| formula | symmetry | case | method | remark | result | observed |
|---|---|---|---|---|---|---|
| Ba3STeSe | P2/m | 1 + 1 superlattice | DFT-PBEsol | - | enthalpy of formation -1.95 eV per atom | - |
| Nb5RuSiGe | No. 25 | 1 + 1 superlattice | DFT-r2SCAN | - | calculated band gap 0.00 eV | - |
| Hf4MnFeIr2 | No. 123 | 1 + 1 superlattice | DFT (LDA) | - | near-Fermi-level density of states (DOS, window half-width ≈ 0.4 eV) 0.587 states/eV per atom; spin polarisation near the Fermi level 12.84 %; largest local magnetic moment (spin contribution) 0.827 μB; MCA energy (positive for easy-axis anisotropy) 0.006 meV atom⁻¹; magnetocrystalline anisotropy energy per unit volume (positive values favor an easy axis) 0.063 MJ/m³; local orbital moment on the most magnetic species 0.026 μB | - |
| TaMn2B | No. 63 | - | PBEsol+DMFT | - | largest paramagnetic-state d-shell local moment at long times 0.300 μB; max. d-shell μ_inst 1.922 μB; ratio of the quasiparticle effective mass to the band mass 1.382 | - |
| Hf2Zr2MnFe3 | No. 99 | 2 + 2 superlattice | MACE-MPA-0 (machine-learned potential) | - | enthalpy of formation -0.23 eV per atom | - |
| PdCuSe4 | No. 10 | - | optB88-vdW | - | calculated band gap 0.00 eV | - |
| ordered Mo1.5W1.5Ge | No. 155 | 1 + 1 superlattice | DFT-PBEsol | - | near-Fermi-level density of states (DOS, window half-width ≈ 0.4 eV) 0.475 states/eV per atom | - |
| PbAt2 | - | sheet, two layers, turned 180°, At over Pb | r2SCAN+rVV10 | - | IP 6.00 eV | - |
| ordered Sn0.5Si0.5O2 | No. 119 | - | DFT-HSE06 | - | density 5.298 g/cc; ⟨d_NN⟩ 1.823 Å; cell parameter a 3.741 Å; lattice constant c 9.440 Å; mean interatomic distance between silicon and its 6 nearest neighbouring atoms 1.836 Å | - |
| ScCo2Al2 | No. 139 | - | PET-OMat-S (machine-learned potential) | - | Hill shear modulus 33.23 GPa; Young's modulus (Voigt–Reuss–Hill average) 90.69 GPa; elastic stiffness constant C11 155.4 GPa; elastic stiffness constant C12 88.27 GPa; elastic stiffness constant C13 91.73 GPa; elastic stiffness constant C33 150.8 GPa | - |
| Ag2AuIn | No. 156 | - | DFT-PBEsol | - | V/N 18.1 Å^3/atom | - |
| ordered BaMg2Zn0.5Cd0.5Au | No. 99 | 2 + 2 superlattice | DFT-HSE06 | - | calculated band gap 0.00 eV | - |
| BaSrZn2Si2 | P4mm | - | MN15-L | - | reflectivity R(λ = 589 nm) 52.61 %; index of refraction at 589 nm 4.304; optical extinction coefficient at a wavelength of 589 nm 2.863; index of refraction at 193 nm 0.850; optical extinction coefficient at a wavelength of 193 nm 1.833 | - |
| ordered In0.5Ga0.5P | No. 156 | 3 + 3 superlattice | B3LYP | - | calculated band gap 1.73 eV | In0.5Ga0.5P (alloy, F-43m): band gap 1.92 eV (298 K, totally disordered alloy, near 1:1 Ga:In) |
| full-Heusler Fe2TiGe | No. 225 | - | SCAN | doubtful: it includes the strain energy of another functional's geometry | enthalpy of formation -0.45 eV per atom | - |
| RhAuCd4 | No. 123 | - | DFT (LDA) | - | near-Fermi-level density of states (DOS, window half-width ≈ 0.4 eV) 0.352 states/eV per atom | - |
| AuMnS2 | No. 13 | - | optPBE-vdW | - | calculated band gap 0.00 eV | - |
| LiIn2AsS2 | No. 119 | - | DFT-PBEsol | - | calculated band gap 0.67 eV | - |
| Sr4SbBiO | No. 107 | - | DFT-PBEsol | doubtful: two programs disagree under PBEsol | enthalpy of formation -1.58 eV per atom | - |
| Nb2Te2Se | C2/m | - | GAM | - | near-Fermi-level density of states (DOS, window half-width ≈ 0.4 eV) 0.426 states/eV per atom | - |
| NbMoC2 | P63/mmc | - | DFT-PBEsol | - | V/N 10.8 Å^3/atom | - |
| CrP | P63/mmc | - | r2SCAN+rVV10 | - | calculated band gap 0.00 eV | - |
| Mg2ZrTiO6 | R3 | 1 + 1 superlattice | DFT-HSE06 | - | calculated band gap 5.43 eV | - |
| BaCaZrPbO6 | No. 12 | 2 + 2 superlattice | SevenNet-l3i5 (machine-learned potential) | - | V/N 15.0 Å^3/atom | - |